Simulation summary

amorphous Ga2O3 (a-Ga2O3), Ga atom (with a share of the trapped electrons; neighbours O at 1.96, 1.98, 2.01 and 2.16 Å; nearest metal Ga at 2.49 Å; 2.76 Å from the defect) at interstitial H (charge -1; as a hydroxyl; nearest metals Ga at 2.6 Å, Ga at 2.6 Å, Ga at 2.8 Å, Ga at 2.8 Å and Ga at 2.9 Å) by r²SCAN (remark: such values missed their lab check; a learned potential made the glass; metals trap two of the electrons, and in HSE06 such forms are almost never as stable as charge +1) => ⁷¹Ga quadrupolar coupling constant C_Q -12.0 MHz, quadrupolar asymmetry parameter ηQ 0.40
gaseous Mg(NMe2)(OH), name: (dimethylamido)(hydroxo)magnesium by ωB97M-V//ωB97X-D3(BJ) (remark: not checked against measurements; a structure keeps a stray imaginary mode) => adiabatic ionization energy 7.34 eV
Al/Co-terminated CoAl(110) with an adlayer of Co atoms, lateral cell area: 0.91 nm² by rev-vdW-DF2 (remark: at best metastable in rev-vdW-DF2) => work function at a coverage of 19.7 per nm² 5.35 eV, average Bader charge per adsorbate at a coverage of 19.7 nm⁻² -0.23 e
H/Si(110) at a coverage of one H on every top-layer Si atom, etch step F2(g) → F (on a further H) + F (on the site's neighbour Si), with the surface's Si-H parted, which frees HF (the first reaction of F2 near the Si-Si chain bond of (*Si)(*SiH)2SiF), 1.25 nm² slab model by RPBE//r2SCAN+rVV10 (remark: not checked against measurements) => product energy relative to the separated reactants -6.31 eV
W native oxide, modeled as a-WO3 with 4.1 OH/nm², reaction [C4H12NSi]H* + HfCl4 → [C4H12NSi]HfCl3* + HCl at a full inhibitor layer of bis(dimethylamino)dimethylsilane (bound by SiMe2(NMe2)2 + 2 H* → SiC4H13N* + C2H7N; 2.0 per nm²), slab cell with a surface area of 1.46 nm² by optB88-vdW//r2SCAN+rVV10 (remark: not checked against measurements; from a constrained structure, not a true saddle; one patch of a glass that a learned potential made; other bonds change too; the products lie above the transition state; the reference layer relaxed to a lower form) => energy of the transition state with respect to the separated reactants -0.28 eV
a-InGaZnO4 surface, OH coverage 6.9 nm⁻², reaction O-MoO2Cl* + H2O → O-MoO2(OH)* + HCl (co-reactant's ligand exchange; following O-H* + MoO2Cl2 → O-MoO2Cl* + HCl; the grafted Mo is bonded to one O and one OH of the surface), lateral cell area of 1.16 nm² by ωB97M-V//r2SCAN+rVV10 (remark: not checked against measurements; one patch of a glass that a learned potential made) => reactant adsorption energy (negative if bound) -1.11 eV, reaction energy from separated reactants to separated products 0.34 eV, energy change from the separated reactants to the separated products, at the energetically preferred site found 0.32 eV
hexafluoroacetylacetone (enol) adsorbed on Si0.5Ge0.5(100)-(2×1), with one Cl on each dimer atom, adsorbed as the whole molecule, 0.82 per square nanometre by HSE06-D3//r2SCAN+rVV10 (remark: not checked against measurements; one random arrangement of the alloy) => adsorption energy E_ads (negative = exothermic) -0.37 eV
clean (0001) surface of cobalt, reaction Ru(EtCp)2 → C14H17Ru* + H* (by C-H scission; Ru(EtCp)2 = bis(ethylcyclopentadienyl)ruthenium) at a full inhibitor layer of ethanol (bound by EtOH → C2H5O* + ½ H2; 5.4 per nm²), lateral cell area 1.47 nm², under 10 Pa of gas by transition-state theory on optB88-vdW//r2SCAN+rVV10 (remark: not checked against measurements; an unconfirmed saddle; the inhibitors move aside, over an unknown barrier; with estimated vibrations) => Arrhenius activation energy for reaction from the adsorbed state (250 °C) 2.60 eV, log10 of the surface reaction rate constant relative to the adsorbed state, k in s⁻¹, T = 250 °C -11.9, log10 of the reactive sticking probability at 250 °C -23.6
gas-phase reaction InMe2(OSiH3) → InMe(OSiH3) + Me by r2SCAN-D4//PBE0-D3(BJ) (remark: not checked against measurements) => DH_298 (bond dissociation enthalpy) 233.7 kJ mol⁻¹
the C54 TiSi2(001) / 7.7 N atoms per nm² / bcc Mo(110) junction, listed from the bottom up, matched at 4:11 surface cells, strained by up to 2%, each crystal's close-packed rows turned from the last one's by 13°, with a the shortest axis and c the longest by LAK + Landauer transport (remark: the same calculation in r2SCAN missed its lab check on sharp joins of pure metals; an idealized interface; a lower structure may exist) => areal resistance 1.98 fΩ m², average reflected fraction of electrons incident from the lower TiSi2 crystal 44.5 %, mean electron reflectivity seen from the upper Mo 73.0 %, Landauer–Büttiker conductance per unit area 0.2963 ×10¹⁵ S/m²
the gas-phase reaction Y(OEt)3 → Y(OEt)2 + OEt by CCSD(T)//PBE0-D3(BJ) (remark: not checked against measurements) => DH_298 (bond dissociation enthalpy) 463.9 kJ mol⁻¹
an adatom of Sb on free-standing monolayer 1T-ZrSe2 by r2SCAN+rVV10 with spin–orbit coupling (remark: such values missed their lab check) => (+1/+2) double donor level above the valence band -0.11 eV, (+1/+2) double donor level below the conduction band 0.80 eV, defect level ε(+2/+1) with respect to the vacuum level -5.94 eV, (0/+1) donor level above the valence band 0.51 eV, (0/+1) donor level below the conduction band 0.17 eV, defect level ε(+1/0) with respect to the vacuum level -5.32 eV
2H-MoS2 in P6_3/mmc, P incorporated on the Mo sublattice (P(Mo)) by r2SCAN+rVV10 with HSE06 band edges (remark: this method missed its lab check) => (−1/0) acceptor level above the valence band 0.42 eV, (−1/0) acceptor level below the conduction band 1.06 eV
gas-phase dissociative electron attachment e⁻ + SnCl(NMe2)2 → SnCl(NMe2) + NMe2⁻ by PBE0-D3(BJ)//ωB97X-D3(BJ) (remark: not checked against measurements) => reaction threshold energy from thermochemistry at 0 K 0.30 eV
gas-phase dissociative ionization e⁻ + tBu → CMe2 + CH3⁺ + 2 e⁻, parent molecule: tert-butyl radical by B2GP-PLYP-D3(BJ)//ωB97X-D3(BJ) (remark: not checked against measurements; a ground state's spin is unsure) => reaction threshold energy from thermochemistry at 0 K 13.81 eV
HBr/diamond(100)-(2×1) with one H on every dimer atom, adsorbed as the whole molecule, 0.99 per square nanometre by RPBE-D3//r2SCAN+rVV10 (remark: not checked against measurements) => adsorption energy E_ads (negative = exothermic) -0.19 eV
non-crystalline In–Ga–Zn oxide with [In]:[Ga]:[Zn] = 2:1:3, In atom (neighbours O at 2.09, 2.20, 2.21, 2.21, 2.25 and 2.27 Å; nearest metal Zn at 3.03 Å; 3.64 Å from the defect) at an O vacancy (charge +1; the missing O was bonded to 2 In and 2 Zn; nearest metals Zn at 2.0 Å, In at 2.0 Å, In at 2.4 Å, Zn at 2.8 Å and In at 3.4 Å) by LAK on r2SCAN geometries (remark: a learned potential made the glass; it may ionize in a larger cell; this form is never the stable one in HSE06) => s-orbital spin population in the atom's PAW sphere 0.003 electrons, on-site p spin magnetisation within the PAW radius -0.001 electrons, d-projected spin population within the atomic PAW sphere 0.000 electrons
amorphous Si3N4 slab terminated by F (4.3 per nm²) and NH (4.3 per nm²), inhibitor layer of (dimethylamino)trimethylsilane (bound by SiMe3(NMe2) → SiC3H9* + C2H6N*, opening a bond of the surface), slab cell with a surface area of 1.16 nm² by rev-vdW-DF2//r2SCAN+rVV10 (remark: r2SCAN+rVV10 missed its lab check on layers' densities and losses; another form might fill its gaps; one patch of a glass that a learned potential made; the slab has a lower form; this layer may not form) => full-layer coverage, until sites run out or further molecules gain over 0.6 eV less than the first 0.9 molecules per nm²
an isolated pair of neutral Nb and Tc atoms, lowest electronic state found, relative to the separate atoms by scalar-relativistic Hartree-Fock (remark: not checked against measurements) => interaction energy at a separation of 0.7 Å 866.1 eV, interaction energy at a separation of 0.8 Å 520.6 eV, interaction energy at a separation of 0.9 Å 308.1 eV, interaction energy at a separation of 1 Å 182.5 eV, interaction energy at a separation of 1.1 Å 108.9 eV, interaction energy at a separation of 1.2 Å 65.09 eV
12.5% Ce-substituted polar orthorhombic HfO2 (Pca21) with layer-by-layer dopant filling of adjacent cation planes normal to a, Hf28Ce4O64 supercell, cell shape and volume relaxed to zero stress by r²SCAN => mean strain-clamped static permittivity, electronic plus ionic 24.2, εa at fixed strain (static, long axis) 21.1, clamped static relative permittivity along b 26.0, static relative permittivity εr along the polar c-axis at constant strain 25.6
Cu in Fm-3m, jump of one solute Fe atom into a neighboring Cu vacancy, 2.53 Å jump with fractional vector 0, 0.5, 0.5 by RPBE (remark: not checked against measurements) => migration barrier 0.65 eV
monoclinic HfTe3 in P2_1/m, r2SCAN cell and atomic positions, with c > a > b by LAK + Boltzmann transport with a constant mean free path (remark: the same calculation in r2SCAN missed its lab check; without dispersion, so weakly bound layers or chains may lie too far apart; so anisotropic that a polycrystal's value can lie far from the mean; numerically unsure, as it hardly conducts in one direction) => direction-averaged initial slope dρ_H/dB of the ordinary Hall resistivity at 295 K (negative if electron-like) -18.3 ×10⁻¹⁰ m³/C
monoclinic ZrO2 in P21/c, Si on Zr's site next to interstitial O, in its lowest form at each charge by HSE06 (remark: not checked against measurements) => (0/-2) charge transition level above the VBM at -1.5% hydrostatic volume change 2.405 eV, (0/-2) charge transition level above the VBM at +1.5% hydrostatic volume change 2.452 eV, (0/-2) charge transition level above the VBM at +2% biaxial strain in the (001) plane 2.406 eV, ε(0/-2) − E_VBM under [100] uniaxial stress at -1% strain 2.427 eV, ε(0/-2) − E_VBM under [100] uniaxial stress at +1% strain 2.422 eV
F_O defect in a-In-Ga-Zn-O with a cation ratio of In:Ga:Zn = 2:3:1, site: O, original coordination: 2 Ga (1.87, 1.93 Å) + 1 In (2.18 Å), Fermi level: CBM, reference states: ½F2 and ½O2 by HSE06 (relaxed in HSE06) (remark: a learned potential made the glass; not checked against measurements; one site in one model) => formation energy of the defect in the +1 charge state -0.81 eV, formation energy of the defect in the -1 charge state 1.73 eV
amorphous Al2O3 with 7.2 OH per nm², reaction O-[C3H9Si]* + Mo(NMe2)4 → O-Mo(NMe2)3* + [C3H9Si]NMe2 (Mo(NMe2)4 = tetrakis(dimethylamido)molybdenum) at a full inhibitor layer of (dimethylamino)trimethylsilane (bound by SiMe3(NMe2) + H* → SiC3H9* + C2H7N; 2.7 per nm²), less one molecule per cell,, 1.11 nm² cell by r2SCAN+rVV10 (remark: not checked against measurements; one patch of a glass that a learned potential made; the slab has a lower form) => ΔE, separated reactants → adsorbed products -0.10 eV
rutile TiO2 with 1 Ti replaced by Al and 1 O by F in a supercell of 8 formula units, most energetically favorable configuration examined, (101) film epitaxially constrained to the SnO2 lattice, symmetry P1, ideal rutile parent-cell axes by PBEsol on r2SCAN+rVV10 geometries (remark: not checked against measurements; for one orientation of the dopants) => average oxygen Born charge along a -2.55 e, mean oxygen dynamical effective charge along the b axis -2.54 e, average c-axis Born charge of oxygen -3.27 e, average fluorine Born charge along a -1.39 e, mean fluorine dynamical effective charge along the b axis -1.49 e, average c-axis Born charge of fluorine -1.81 e
threefold-coordinated Si with two O and one Si neighbours and an unpaired dangling bond, near the SiO2/Si(001) interface (model 2), 0.9 Å into the amorphous SiO2 from interface 1, total charge 0, reaction: Si• + HF → Si-F + H by LC-ωPBE (remark: one path at one site in one model; the released atom ends up bonded, not free; an end point may not be fully relaxed; the path dips below its start; not checked against measurements) => EIS relative to neutral DB + HF(g) -0.14 eV
Ca and Hf co-doped wurtzite GaN (4.17% and 4.17% of cation sites, respectively), no applied stress, one SQS realization with cell contents Ga44Ca2Hf2N48 by LDA (remark: not checked against measurements) => electromechanical coupling coefficient k_t² 2.9 %
reaction Hdmap* → dmap* + H* on Ni/Si-terminated NiSi(111), Hdmap: 1-dimethylamino-2-propanol, dmap: 1-dimethylamino-2-propoxide by rev-vdW-DF2 (remark: this method missed its lab check) => activation energy from the adsorbed reactant 0.38 eV, transition-state energy relative to the gas-phase reactant -0.94 eV
the gas-phase reaction CoCp(cod) + NH3 → Co(NH2)(cod) + CpH, cod: 1,5-cyclooctadiene by CCSD(T)//PBE0-D3(BJ) (remark: not checked against measurements; a ground state's spin is unsure) => 298 K reaction enthalpy 232.0 kJ mol⁻¹
aqueous [Fe(C6H6O7)(H2O)4]⁺, octahedral, sextet, ligand bound by 1 alcohol O and 1 carboxyl O, protonated at carboxyl O ×2; ligand, in any protonation state: citrate by ωB97M-V/SMD//B3LYP-D4 with no outer waters => highest occupied molecular orbital (HOMO) energy -9.818 eV, LUMO energy (may be a diffuse state) -1.146 eV, continuum solvation free energy ΔG_solv -405.6 kJ mol⁻¹, dipole moment about the center of mass 18.18 D
(101)-oriented alpha-cristobalite SiO2 with 4.9 Q3 Si-OH surface sites per nm², band of the Hf-O stretch of OH bonded to Hf (the higher in wavenumber of 2 such; one mode per cell) at the reacting site after the step Hf-O-H* + SiCl4 → Hf-O-SiCl3* + HCl (earlier: HfCl4 binds at O-H and loses Cl as HCl, then H2O replaces the grafted group's Cl with OH, releasing HCl (three times)), A_cell = 1.6 nm² by rev-vdW-DF2 (remark: the product may have lower forms) => mean bond distance of the stretching bonds 1.983 Å